Q: What does r²SCAN+SOC give for Ba$_{3}$O$_{6}$PtZn [R-3c]?
A: The valence-band spin splitting is 0.00 meV, the spin-splitting parameter α of the valence band is 0.00 eV Å, the conduction band spin-splitting energy is 0.00 meV and the spin-splitting strength α in the conduction band is 0.00 eV Å.